First-principles data

compound, case, method, remark, shift in adsorption energy vs. the clean surface (positive if weaker) [eV]
CHOH adsorbed at Ru(0001) with 3.1 nm⁻² of pre-adsorbed Me-amd, "1.59 nm² cell, Me-amd: N,N'-dimethylacetamidinate", rev-vdW-DF2, this method missed its lab check on clean surfaces; an adsorbed state may be short-lived; the clean surface's cell may differ in width, 0.30
N2O adsorbed at Rh(111) with 2.5 nm⁻² of pre-adsorbed Me-amd, "1.57 nm² cell, Me-amd: N,N'-dimethylacetamidinate", RPBE//rev-vdW-DF2, the same calculation in rev-vdW-DF2 missed its lab check on clean surfaces; the clean surface's cell may differ in width, -0.01
NO adsorbed on (110)-oriented Mo precovered with ethylbenzene at 1.7 × 10¹⁴ molecules/cm², "1.75 nm² cell, PhEt: ethylbenzene", RPBE//rev-vdW-DF2, the same calculation in rev-vdW-DF2 missed its lab check on clean surfaces; the search may have missed a lower arrangement of the layer; the clean surface's cell may differ in width, 0.00
H2O adsorbed on Ir(111) precovered with 1.9 hfac per nm², "1.61 nm² cell, hfac: hexafluoroacetylacetonate", r2SCAN+rVV10//rev-vdW-DF2, "the same calculation in rev-vdW-DF2 missed its lab check on clean surfaces; the layer rearranges into a higher form than its reference, and a lower one may exist; the clean surface's cell may differ in width", -0.49